Computed values

HfNbSn2S8 in Pm, free-standing 2D crystal, 1L | HSE06+D3(BJ) | computed bandgap energy 0.00 eV
Ca4Zn3Sn in R-3m, (10-10) surface, 4.5 Å film | r2SCAN | computed bandgap energy 0.00 eV
In6TeS3Se2 in Cm | LDA | computed bandgap energy 0.34 eV
Nb5IrRh4 in P4/mmm, (110) slab, d_slab = 6.0 Å | HSE06 | computed bandgap energy 0.00 eV